First-principles data

| crystal | symmetry | functional | volume per atom [Å3/atom] |
|---|---|---|---|
| Sn₄CoLa | Cmcm, no. 63 | DFT-PBEsol | 22.8 |
| IrTi₆S₂ | P6̄2m, no. 189 | PET-OMat-S (machine-learned potential) | 15.3 |